Compound & Symmetry & System & Functional & Remark & Result \\
\hline
bare Cu(111) & - & reaction Hf(OtBu)4 → Hf(OtBu)3* + OtBu* (Hf(OtBu)4 = tetrakis(tert-butoxo)hafnium) at a full inhibitor layer of butylphosphonic acid (bound by BuPO3H2 → PC4H10O3* + ½ H2; 5.4 per nm²), 1.48 nm² cell, gas at 10 Pa & transition-state theory on rev-vdW-DF2//r2SCAN+rVV10 & not checked against measurements; a structure isn't fully relaxed; a surface atom is drawn up, over an unknown barrier; from a constrained structure, not a true saddle; its electronic state is in doubt; with estimated vibrations & log10 of the rate constant of the reaction from the adsorbed state in s⁻¹ (250 °C) -26.2 \\
OH-terminated amorphous SiO$_2$ (4.1 OH nm⁻²) & - & reaction O-H* + MoO2Cl2 → O-MoO2Cl* + HCl at a full inhibitor layer of butylphosphonic acid (bound by BuPO3H2 + OH* → PC4H10O3* + H2O; 3.4 per nm²), less one molecule per cell,, 1.45 nm² periodic slab model & rev-vdW-DF2//r2SCAN+rVV10 & not checked against measurements; one patch of a glass that a learned potential made; the separated products may be too high; the slab has a lower form & reaction energy (from the separated reactants to the separated products) -0.08 eV \\
reaction Sc(C2H4)Cp2* → ScCp2* + C2H4* on Al/Sc-terminated Al3Sc(111) & - & - & r2SCAN+rVV10//rev-vdW-DF2 & the same calculation in rev-vdW-DF2 missed its lab check; an earlier saddle may be higher; no saddle was found on the path & energy of the proposed path's top above the adsorbed reactant 0.16 eV \\
amorphous oxide with a metal composition of In:Ga:Zn = 3:2:1 & - & H atom (neighbours In at 1.80 Å (which has 5 O), In at 2.36 Å (6 O); nearest O at 2.55 and 2.57 Å) at an O vacancy holding one H (charge +1; as H on metal; the missing O was bonded to 2 In and 2 Ga; nearest metals In at 2.0 Å, Ga at 2.3 Å, In at 2.3 Å, Ga at 2.4 Å and In at 2.9 Å) & LAK on r2SCAN geometries & such values missed their lab check, which had only other elements; a learned potential made the glass & quadrupole coupling C_Q of ²H 0.052 MHz; field-gradient asymmetry η 0.15 \\
substitutional H on an O site in amorphous gallium zinc oxide (Ga/Zn = 2/1) & - & averaged over sites & HISS & a learned potential made the glass; not checked against measurements & reaction energy per H of filling the vacancy from H2 gas (negative if favourable) (charge 0 when empty and +1 when filled, Fermi level at the conduction band minimum) 0.36 eV; reaction energy per H of filling the vacancy from H2 gas (negative if favourable) (charge +2 when empty and +1 when filled, Fermi level at the conduction band minimum) -1.37 eV \\
MeOH adsorbed on a free monolayer of WS2 & - & 0.72 intact molecules per nm² & r2SCAN+rVV10 & not checked against measurements & adsorption energy (negative if bound) -0.23 eV \\
gaseous ReO2 & - & name: rhenium dioxide & ωB97X-D3(BJ) & - & Hirshfeld charge on the Re atom 0.66 e; Hirshfeld charge on each O atom -0.33 e; Hirshfeld spin population on the Re atom 2.80; Hirshfeld spin population on each O atom 0.10 \\
F⁻-induced Si–Si bond scission in the silicon model cluster SiH$_2$(OH)–SiH$_2$SiH$_3$ in water & - & 3 extra explicit H2O, [etchant] = 1 M, associative pathway & LC-ωPBE-D3(BJ)/SMD//B3LYP-D4 & this method missed its lab check; the change with temperature is unreliable & log10 of the Eyring rate per bond in s⁻¹ (80 °C, 1 mol/L of etchant) 0.7 \\
rhombohedral indium gallium zinc oxide (ZnInGaO$_4$) & R3m & Be incorporated on the In sublattice (Be$_{\mathrm{In}}$) & HSE06 & a charge may not be stable; the host's gap may be too narrow; not checked against measurements & transition level above valence band (+2/+1) 0.80 eV; transition level below conduction band (+2/+1) 2.24 eV \\
Si(001)-(2×1):H with rebonded SB steps & - & reaction H* + H* → H2(g) (recombinative desorption) at two neighbouring rebonded atoms at a step's foot (Si-H and Si-H), 4.73 nm² simulation cell & ωB97M-V//r2SCAN+rVV10 & r2SCAN+rVV10 missed its lab check on barriers & activation barrier 2.82 eV; reverse barrier (from the adsorbed products) 0.17 eV; overall barrier (largest rise from any state to a later one, desorption included) 2.82 eV \\
aqueous Si-O bond rupture in the Si(NHSiH$_3$)(OSiH$_3$)(OH)-OSiH$_3$ cluster model of Si oxynitride with H$_3$PO$_4$ as the etching species & - & 3 extra explicit H2O, [etchant] = 1 M, associative pathway & ωB97M-V/SMD//B3LYP-D4 & this method missed its lab check & electronic energy of the reactant complex relative to the separated reactants -33.3 kJ/mol; electronic energy of the first intermediate relative to the separated reactants (adduct) -76.2 kJ/mol; electronic energy of the second transition state relative to the separated reactants (2 H transfers) -27.0 kJ/mol; electronic energy of the second intermediate relative to the separated reactants (adduct) -28.7 kJ/mol; electronic energy of the third transition state relative to the separated reactants (Si-O breaks) -21.5 kJ/mol; electronic energy of the product complex relative to the separated reactants -43.7 kJ/mol \\
CH3CHOH adsorbed on Mo(110) precovered with 1.8 CH2CHCHCH2 per nm² & - & 1.12 nm² cell & RPBE//rev-vdW-DF2 & the same calculation in rev-vdW-DF2 missed its lab check on clean surfaces & formation energy (against CH4(g), H2O(g) and H2(g)) 2.43 eV; change in adsorption energy from the clean surface (positive if weaker) 0.29 eV \\
amorphous oxide with a metal composition of In:Ga:Zn = 1:1:2 & - & Ga atom (neighbours O at 1.87, 1.95, 1.95 and 1.98 Å; H at 1.72 Å; nearest metal Zn at 2.90 Å; 1.72 Å from the defect) at interstitial H (charge -1; as H on metal; nearest metals Ga at 1.7 Å, In at 1.9 Å, Zn at 2.7 Å, In at 3.1 Å and Zn at 3.2 Å) & LAK on r2SCAN geometries & such values missed their lab check; a learned potential made the glass; usually not the lowest form at this charge & quadrupole coupling C_Q of ⁷¹Ga 16.4 MHz; field-gradient asymmetry η 0.46 \\
gaseous InMeBr2 & - & name: dibromo(methyl)indium & CCSD(T)//ωB97X-D3(BJ) & not checked against measurements & vertical ionization energy 10.22 eV; adiabatic ionization energy 9.64 eV; vertical electron affinity 0.38 eV; adiabatic electron affinity 1.68 eV; anion vertical detachment energy 2.63 eV \\
Si(100)-(2×1), with one H on each dimer atom versus methylated amorphous SiO2 (a model of SiOCH), with 2.8 Si-CH3 and 1.4 OH per nm² & - & initial uptake of SiH2I2 after the inhibitor (dimethylamino)trimethylsilane (100 Pa; a layer with a one-molecule gap in each cell wherever it stays, which leaves SiOCH with none), partial pressure of the precursor: 10 Pa & transition-state theory on rev-vdW-DF2//r2SCAN+rVV10 (no better than guessing on published processes) & this method missed its lab check on sticking probabilities; first steps on ideal surfaces, not a film's selectivity; one patch of a glass that a learned potential made; the limits are for a further step that takes 1 s or no time; the slab may have a lower form; this approach missed its lab check on selectivity; uptake on H-terminated Si is rough & lower limit of log10 of the uptake rate on H-terminated Si over that on SiOCH (250 °C) -5.4; lower limit of log10 of the uptake rate on H-terminated Si over that on SiOCH (400 °C) -3.8; lower limit of log10 of the uptake rate on H-terminated Si over that on SiOCH (550 °C) -2.7; upper limit of log10 of the uptake rate on H-terminated Si over that on SiOCH (250 °C) -3.6; upper limit of log10 of the uptake rate on H-terminated Si over that on SiOCH (400 °C) -2.4; upper limit of log10 of the uptake rate on H-terminated Si over that on SiOCH (550 °C) -1.6 \\
SiH$_2$Cl* → SiHCl* + H* on the Si-terminated tetragonal MoSi$_2$(112) surface & - & - & optB88-vdW//rev-vdW-DF2 & not checked against measurements & reaction energy (each species adsorbed separately) -0.26 eV \\
amorphous In-Ga-O with In:Ga = 2:1 & - & In atom (bonded to 6 O; 2.86 Å from the defect) at interstitial H (charge +1; as a hydroxyl; nearest metals Ga at 2.5 Å, Ga at 2.6 Å, Ga at 2.6 Å, In at 2.8 Å and In at 2.9 Å) & LAK on r2SCAN geometries & such values missed their lab check, which had only other elements; a learned potential made the glass & quadrupole coupling C_Q of ¹¹⁵In 207 MHz \\
shorted GaN thin-film capacitor (wurtzite structure, (0001) orientation) with WN(0001) electrodes terminated by tungsten & - & 8 cation planes thick, NiAs-type WN strained to fit the film, single domain & PBEsol on r2SCAN+rVV10 geometries & the same calculation in r2SCAN+rVV10 missed its lab check; an interface reacted; carriers spilled into the film in r2SCAN+rVV10, so barriers and fields reflect a pinned band edge, not the interface; includes any change in the interface's bonding & change in the electron barrier on polarization switching (pointing away from the electrode minus toward it) -0.52 eV \\
Cl$_2$/NiAl(110), clean surface & - & coverage 1.08 per nm², reacted: split into 2 × Cl (on Al and Ni), 1 Cl-Cl bond opened & RPBE & the same calculation in r2SCAN+rVV10 missed its lab check & reactive adsorption energy from the gas (negative if exothermic) -3.22 eV \\
Al(iPr-amd)Cl2 adsorbed on Al-terminated θ-CuAl2(001) & - & iPr-amd: N,N'-diisopropylacetamidinate & optB88-vdW//rev-vdW-DF2 & the same calculation in rev-vdW-DF2 missed its lab check & adsorption energy (negative if bound) -1.38 eV; formation energy (against Al(s), CH4(g), NH3(g), HCl(g) and H2(g)) 1.26 eV \\
the gas-phase ion-pair formation e⁻ + InMe(NMe2)2 → InMe(NMe2)⁺ + NMe2⁻ + e⁻ & - & - & ωB97M-V//ωB97X-D3(BJ) & not checked against measurements & thermochemical threshold energy at 0 K 8.13 eV \\
zinc-blende SiGe & - & H interstitial complexed with P incorporated on the Si sublattice (H$_{\mathrm{i}}$–P$_{\mathrm{Si}}$), chemically ordered alloy, defect charge +1, spin state S = 1/2, approximate point group C3v & r2SCAN on HSE06 geometries & this charge is never the stable one & net spin on all the Ge atoms 0.46 electrons; net spin on all the H atoms 0.13 electrons; net spin on all the P atoms 0.20 electrons; net spin on all the Si atoms 0.21 electrons \\
rutile-structured TiO$_2$ with Ti-site co-substitution of 2 In and 1 Mo per 8-f.u. supercell & - & most stable configuration found, fully relaxed cell, orthorhombic Imm2, parent rutile axes with a ≤ b & LDA & the same calculation in r2SCAN+rVV10 missed its lab check; the cell is polar, so this may be a frozen ferroelectric's response; undoped rutile TiO2 comes out much too soft & soft-mode frequency along a 83 cm-1; soft-mode frequency along b 83 cm-1; soft-mode frequency along c 72 cm-1; soft-mode share of the ionic permittivity along a 0.36; soft-mode share of the ionic permittivity along b 0.36; soft-mode share of the ionic permittivity along c 0.31 \\
amorphous Ga-Zn oxide (Ga:Zn = 1:1) & - & O atom (neighbours Ga at 1.81 Å (which has 4 O), Ga at 1.83 Å (4 O), Zn at 2.04 Å (4 O); 2.28 Å from the defect) at an O vacancy (charge +2; the missing O was bonded to 1 Ga and 3 Zn; nearest metals Zn at 2.0 Å, Zn at 2.3 Å, Zn at 2.5 Å, Ga at 3.2 Å and Ga at 3.2 Å) & HSE06 ΔSCF on r2SCAN geometries & not checked against measurements; a learned potential made the glass; includes a lasting rearrangement of the glass; without the cell's charged background, about 0.2 eV higher per unit of positive charge & core-level O 1s binding-energy shift (relative to its element's mean in the defect-free film) 0.77 eV \\
reaction TaCl$_4$(NC$_4$H$_8$)(g) + e⁻ → TaCl$_3$(NC$_4$H$_8$)(g) + Cl⁻(g) & - & ligand: pyrrolidino & r2SCAN-D4//ωB97X-D3(BJ) & not checked against measurements & thermochemical threshold energy at 0 K 0.47 eV \\
F interstitial in amorphous In-Ga-Zn-O (In:Ga:Zn = 1:3:2) & - & site of a twofold-coordinated fluoride anion at charge -1, F–Ga and F–Zn distances of 1.93 and 2.34 Å respectively, Fermi energy at the conduction band edge, with respect to ½F$_2$ & HSE06 (relaxed in HSE06) & a learned potential made the glass; not checked against measurements; one site in one model & formation energy (charge -1) -3.60 eV \\
Ru_2 cluster on the clean MgO(100) surface & - & lowest-energy structure found, unreacted with the surface & PBEsol & the same calculation in r2SCAN+rVV10 missed its lab check & binding energy per atom against isolated adatoms (positive if bound) 1.56 eV; energy to detach one atom as an isolated adatom 3.12 eV; energy per atom relative to the bulk metal 4.53 eV; binding energy per atom against free atoms (positive if bound) 3.24 eV \\
thermal ALD of TiSi2 on Si-terminated C54-TiSi2(111) from Ti(CH3)2Cp2, then SiHCl3, then H2 & - & doses: 10 Pa for 2 s then 100 Pa for 10 s then 100 Pa for 10 s, with 5 s purges & a mean-field microkinetic model on r2SCAN+rVV10//rev-vdW-DF2 (worse than guessing on published processes) & this model missed its lab check; the model has no sink for the precursor's carbon, so any that stays limits growth; saturation is unsure, as dense layers rebuild the surface; no growth of TiSi2, with solid SiC favoured; that may be false, as this functional puts deposition too far uphill; not yet steady & net Si growth per cycle (200 °C) 0.00 atoms/nm²; net Ti growth per cycle (200 °C) 0.00 atoms/nm² \\
polar dissociation of an isolated TeHF molecule to TeH⁺ and F⁻ by electron impact & - & - & ωB97M-V//ωB97X-D3(BJ) & not checked against measurements & thermochemical threshold energy at 0 K 9.08 eV \\
CH$_2$ on Ru(0001) with one hcp-hollow O per four surface Ru atoms in a (2×2) arrangement & - & 0.99 intact molecules per nm² & RPBE & not checked against measurements & adsorption energy (negative if bound) -3.76 eV \\
β-Ga2O3 & C2/m & As on O's site, threefold (two tetrahedral Ga neighbors) O site, charge +1, no free-carrier scattering, 1e20 defects/cm³ & PBEsol (partly with r2SCAN force constants) + T-matrix and Boltzmann transport & the same calculation in r2SCAN missed its lab check on dopants that give free carriers; the defect's scattering is probably a little low & mean phonon-defect scattering rate (1.5 THz) 8.9 ns⁻¹; mean phonon-defect scattering rate (2 THz) 71 ns⁻¹; mean phonon-defect scattering rate (3 THz) 110 ns⁻¹; mean phonon-defect scattering rate (4 THz) 110 ns⁻¹; mean phonon-defect scattering rate (6 THz) 120 ns⁻¹ \\
entrance-channel complex of the gas-phase RhH(CO)$_4$ + H → Rh(CO)$_4$ + H$_2$ abstraction & - & S = 1/2 & PW6B95-D3(BJ)//ωB97X-D3(BJ) & not checked against measurements & enthalpy at 298 K relative to the separated reactants 0.2 kJ/mol \\